Computed values

PtRh2Te4 in R-3m, no. 166 was studied in r2SCAN+rVV10, where its mean atomic volume equals 23 Å^3/atom.